* SrCo2P2O8 in P-1, #2, (001) facet, top layer Co, then O: r2SCAN+U outer atoms move out from slab middle (Co) -0.28 Å
* ZnNi3B2 in C2/m, #12, (100) facet, top layer Ni, then B: DFT (r2SCAN) outer atoms move out from slab middle (Ni) -0.15 Å
* CaAl2Si2-type Cd2BaAs2, (0001) facet, top layer Cd, then As: r2SCAN+rVV10 outer atoms move out from slab middle (Cd) -0.21 Å
* CdAg2SiSe2S2 in C2, #5, (001) facet, top layer a half layer of Cd, then Se: DFT (r2SCAN) outer atoms move out from slab middle (Cd) -1.35 Å
* NaEu(C2O4)(SO3)·3H2O in P-1, (01-1) surface, ending in half a plane of H over H: r2SCAN+rVV10 outer atoms move out from slab middle (H) 0.03 Å
* 2H-AgGaO2 in P63/mmc, (21-30) surface, ending in AgO2 over 2 Ga: DFT (r2SCAN) outer atoms move out from slab middle (Ag) -0.02 Å, outer atoms move out from slab middle (O) 0.01 Å
* Ag3SiSe4 in I-42m, #121, (001) facet, top layer a half layer of Ag, then 2 Se: r2SCAN+rVV10 outer atoms move out from slab middle (Ag) -1.39 Å
* Sn2MgO3 in Pnma, #62, (101) facet, top layer Sn (out of SnO), then O (out of Sn2O), Sn, O, Mg, O, 2 Sn (out of Sn2O), O (out of SnO) and O: DFT (r2SCAN) outer atoms move out from slab middle (Sn) 0.07 Å